Simulation summary

r²SCAN+rVV10 with HSE06 band edges gives the hexagonal Co(10-10)/BiS2(10-1) contact (remark: this method failed a lab check: a barrier's change between two metals on one substrate) a ΦBn of 0.37 eV.
r²SCAN+rVV10 with HSE06 band edges gives W(110)/SiO2(111) (α-cristobalite structure) a ΦBn of 4.06 eV. In the lab, W on SiO2 (amorphous) shows a Schottky barrier for electrons of 3.6 eV (film).